Calculated properties

Ir2Nb3Ti3 (R32, rhombohedral) was studied in DFT-r2SCAN, where its R(450 nm) equals 63 %, its R(550 nm) equals 65 %, its R(633 nm) equals 65 % and its R(650 nm) equals 66 %.

Within DFT-r2SCAN, Y4SbPS2 (P2/m, monoclinic) is found to have an elastic shear modulus of 54.1 GPa, a Young modulus of 134 GPa, a negative ratio of transverse to axial strain of 0.23, a ρ of 5.00 g/cm3, a bulk modulus of 83.6 GPa and a universal anisotropic index of 0.69.